Within r2SCAN, the point defect As(Se) in Sn3SeTe2 (P-3m1) (1-in-4 replacement) is found to have a substitution energy of 0.71 eV.
I substituting for Te (site 1 of 2) in Y4SeSTe4 (Imm2) (1 in 12) was studied in PET-OMat-S (machine-learned potential), where its substitution energy equals -0.06 eV.
The point defect Se(Cl) (site 1 of 2) in Rb4HCl3 (P4/mmm) (1-in-12 replacement) was studied in PBEsol, where its substitution energy equals 3.38 eV.
Within r2SCAN, the point defect Cd(Al) in GaAlSb2 (R3m) (1-in-7 replacement) (remark: doubtful: it includes the strain energy of another functional's geometry) is found to have a substitution energy of 0.89 eV.
The point defect C(N) (next to 1 In, 3 Sc and 2 Y) in YSc2InN4 (I-4m2) (1-in-16 replacement) was studied in PET-OMat-S (machine-learned potential), where its substitution energy equals 3.45 eV.
Within PBEsol, the point defect Sb(Ru) in rutile ruthenium dioxide (1-in-8 replacement) is found to have a substitution energy of -0.66 eV.
Within MACE-MPA-0+D3(BJ) (machine-learned potential), N substituting for O (site 3 of 6) in MgCdZn4O6 (P3m1) (1 in 18) is found to have a substitution energy of 4.32 eV.
The point defect C(N) (site 2 of 2) in β-silicon nitride (1-in-16 replacement) was studied in SevenNet-l3i5 (machine-learned potential), where its substitution energy equals 3.63 eV.